DFT results

When the Cl-Ca pair (Cl<sub>O</sub>–Ca<sub>Ga</sub>) in monoclinic gallia (charge 0, on the Ga site with 6 O at 1.94 to 2.07 Å and the O site with 3 Ga at 1.84 to 1.94 Å, atom: Ca with 5 O at 2.12 to 2.30 Å and 1 Cl at 2.55 Å, part of the defect) is calculated with HSE06 ΔSCF on r2SCAN geometries (remark: such values missed their lab check, which had only other elements), the Ca 2p XPS chemical shift vs. Ca on the Ga site (q = -1) is 0.57 eV.